First-principles data

[r²SCAN] H interstitial in low-density amorphous InGaZnO₄ (4.75 g/cm³), q = -1, d(H–In) = 1.90 Å, 1.92 Å, d_min(H···O) = 2.67 Å (remark: a learned potential made the glass; this method's wavenumbers just missed their lab check): highest harmonic vibrational frequency of H = 1496 1/cm, Bader charge on H = -0.46 e